Task: estimate the DFT-r2SCAN result for Ir-substituting Si at the [001] symmetric tilt Σ5 (310) grain boundary in CsCl-type IrAl (solute coverage of one atom per 0.85 nm²) (remark: not checked against measurements; the solute relaxes over 1 Å off that site).
Answer: E<sub>seg</sub>,min (from a substitutional site in bulk IrAl, negative if bound) -2.59 eV